| crystal | system | functional | remark | result |
|---|---|---|---|---|
| α-cristobalite SiO2(101) with 4.9 single silanols per nm² | reaction Ta-O-H* + ZnEt2 → Ta-O-ZnEt* + C2H6 (next cycle's ligand exchange; following O-H* + TaCl5 → O-TaCl4* + HCl and then O-TaCl4* + H2O → O-TaCl3(OH)* + HCl and then O-TaCl3(OH)* + H2O → O-TaCl2(OH)2* + HCl and then O-TaCl2(OH)2* + H2O → O-TaCl(OH)3* + HCl and then O-TaCl(OH)3* + H2O → O-Ta(OH)4* + HCl; the grafted Ta is bonded to one O and one OH of the surface), 1.63 nm² cell | r2SCAN+rVV10 | this method missed its lab check on barriers | activation barrier (from the adsorbed state) 0.24 eV; transition-state energy (relative to the separated reactants) -0.55 eV; reverse barrier (from an intermediate) 1.33 eV; overall barrier (largest rise from any state to a later one, desorption included) 0.24 eV |
| clean Cu$_2$O(111) slab | C atom (in C2H5; bonded to 3 H and C) of reacted GaEt3 (split into C4H10Ga (on O) and C2H5CuO (with CuO from the slab, with no bond to the surface)), surface concentration Γ = 0.81 nm⁻² | r2SCAN ΔSCF on r2SCAN+rVV10 geometries | not checked against measurements; another termination may be more stable; the surface is metastable, as it has a lower form; includes a rearrangement of the slab; other products may be lower | core-level C 1s binding-energy shift (relative to C bonded to 3 H and C in gaseous GaEt3) -0.72 eV; initial-state part of the C 1s shift (relative to C bonded to 3 H and C in gaseous GaEt3) 0.81 eV; final-state (screening) part of the C 1s shift (relative to C bonded to 3 H and C in gaseous GaEt3) -1.53 eV |
| H$_3$PO$_4$ attack on a Ge(OH)$_3$-OSiH$_3$ cluster representing oxidized SiGe with Ge–O bond rupture in aqueous medium | microsolvated by 2 extra waters, 1 mol/L etchant, associative route | r2SCAN-D4/SMD//B3LYP-D4 | this method missed its lab check | Gibbs energy barrier at 25 °C (largest rise from the reactants or any minimum reached first) 35.6 kJ/mol; log10 of the Eyring rate per bond in s⁻¹ (25 °C, 1 mol/L of etchant) 6.6 |
| the aqueous cleavage of the Ga-O bond of [Ga(OH)3-OSi(OH)3]⁻ (a cluster model of a silicate of Ga) by HF | 3 further explicit waters, etchant at 1 mol/L, an alternative to the lowest path found, a path on which the metal first binds the new group | ωB97M-V/C-PCM//B3LYP-D4 | this method missed its lab check; the metal has fewer neighbors than in many solids, so may react far more easily than its film; the metal may hold too few waters; ωB97M-V's barriers on metals are below measured ones; forms with a further bridge, which can be much lower, were left out | Gibbs energy barrier at 25 °C (largest rise from the reactants or any minimum reached first) 58.2 kJ/mol |
| aqueous Si(SiH$_3$)$_2$(OH)-H + OH⁻ reaction (Si-H cleavage, Si cluster model) | microsolvated by 3 extra waters, 1 mol/L etchant, associative route | PBE0-D3(BJ)/SMD//B3LYP-D4 | this method missed its lab check; the change with temperature is unreliable; rough, as its top isn't a saddle | log10 of the Eyring rate per bond in s⁻¹ (80 °C, 1 mol/L of etchant) 4.6 |
| hydroxylated α-Al2O3(1-102), with 4.1 terminal OH and 4.1 bridging OH per nm² | C atom (bonded to H and 2 C) of intact adsorbed acetylacetone (enol), coverage 0.82 per nm² | r2SCAN on r2SCAN+rVV10 geometries | at best metastable, as a reacted form is lower | Bader charge of C (ground state) 0.12 e; Bader charge of C (with the core hole, counting its charge) -1.25 e; adsorbate's gain of Bader electrons with the core hole (which overstates the charge transfer) 0.12 |
| SnO$_2$(110) (rutile), hydroxylated, with 4.7 terminal OH/nm² and 4.7 bridging OH/nm² | surface O atom (bonded to H and Sn, and to Ga of the adsorbate; donating an H bond to O; 0.1 Å above the adsorbate-free surface's top heavy atom) beside the adsorbed product of the step O-GaEt2* + H2O → O-GaEt(OH)* + C2H6 (earlier: GaEt3 binds at O-H and loses Et as C2H6), surface concentration Γ = 0.78 nm⁻² | r2SCAN+rVV10 | the product may have lower forms | bond length O-H 0.98 Å; bond length O-Sn 2.10 Å; bond length O-Ga (to the adsorbate) 1.95 Å; hydrogen-bond length from H to its acceptor (donated to O) 2.02 Å |
| gaseous B(vinyl)2 | name: divinylboron | binary-encounter-Bethe (BEB) theory on G0W0 levels//ωB97X-D3(BJ) | this method missed its lab check | peak total electron-impact ionization cross section 13.1 Å² |
| interstitial O in amorphous In-Zn oxide (In:Zn = 1:5) | at a site where it rests at charge 0 as a peroxide ion, with O bonded to In at 2.16 Å, In at 2.21 Å, and O bonded to Zn at 1.97 Å, Zn at 2.00 Å, Fermi level at the conduction band minimum, against ½O2 | HISS | a learned potential made the glass; not checked against measurements, and a related check on crystals missed; a single hole may be bound too weakly; one site in one model; includes a lasting rearrangement of the glass; a lower form of another sort isn't counted | formation energy (charge -1) -0.61 eV |
| a-GaZnO (Ga:Zn = 1:1) | O atom (bonded to 2 Ga and 1 Zn; 3.49 Å from the defect) at an O vacancy holding one H (charge +1; as H on metal; the missing O was bonded to 1 Ga and 2 Zn; nearest metals Zn at 1.7 Å, Zn at 2.0 Å, Ga at 2.9 Å, Ga at 3.0 Å and Ga at 3.4 Å) | DFT (r2SCAN) | not checked against measurements; a learned potential made the glass; without the cell's charged background, about 0.2 eV higher per unit of positive charge; with the core hole its sign may differ | initial-state O 1s binding-energy shift (relative to its element's mean in the defect-free film) 0.60 eV; initial-state O 1s binding-energy shift (relative to the same atom without the defect) 0.17 eV |
| (Be, O)-codoped zb-Al$_{0.75}$Sc$_{0.25}$N (Be on 2.08% of cation sites, O on 2.08% of anion sites) | zero pressure, one Al$_{35}$Sc$_{12}$BeN$_{47}$O SQS | DFT (r2SCAN) | not checked against measurements | energy relative to the wurtzite phase 99.8 meV per formula unit |
| Ni at the coincidence interface of Rh(111) with Ta-terminated WC-type TaN(0001) | one solute atom per 1.00 nm², matched at 16:13 surface cells, rotated by 13.9°, TaN strained by 1.5% and 1.5% | DFT (PBEsol) | the same calculation in r2SCAN missed its lab check; an idealized interface, with no sites tried inside the TaN; the conductor would break within itself first | Rice-Wang change in the work of separation per solute atom (negative if embrittling) (solute on the TaN fracture surface) -0.16 eV |
| SiO2 on Si0.75Ge0.25(001) strained to Si | Si dangling bond (backed by two Si and one Ge, a model of the Pb1 centre) near the interface, 1.0 Å into the Si0.75Ge0.25 from interface 1, total charge 0, reaction: Si• + H2S → Si-SH + H | r2SCAN+rVV10 | one path at one site in one model; an end point may not be fully relaxed; not checked against measurements | energy of the initial state relative to the neutral dangling bond alone and H2S in the gas -0.27 eV; energy of the transition state relative to the neutral dangling bond alone and H2S in the gas 1.43 eV |
| gas-phase dissociative electron attachment e⁻ + Ge(hmds)(OH) → Ge(OH) + hmds⁻ | hmds: bis(trimethylsilyl)amido | PBE0-D3(BJ)//ωB97X-D3(BJ) | not checked against measurements | thermochemical threshold energy at 0 K 1.37 eV |
| c-indium(III) oxide | Mn$_{In}$, In site with 6 O ligands, mean bond length 2.19 Å, net spin moment 3 μB when the charge is +1 and 4 μB when it is 0, metastable geometry at charge +1 | DFT (r2SCAN) | - | mass-weighted displacement ΔQ between the charge states (+1/0) 2.39 amu^½ Å; largest displacement of an atom between the charge states (+1/0) 0.28 Å |
| a shorted capacitor of polar (Pca21) Hf0.5Zr0.5O2 (001) on Ti-ended TiN(111) and under Au(111) | 8 cation planes thick, ordered alloy, rock-salt TiN and fcc Au strained to fit the film, abrupt single-domain model, polarization counted from cubic fluorite, polarized toward the top interface, planes counted from the interface that the polarization points away from | r2SCAN+rVV10 | not checked against measurements; an electrode reconstructed | mean cation Bader charge in cation plane 7 2.67 e; mean cation Bader charge in cation plane 8 2.53 e |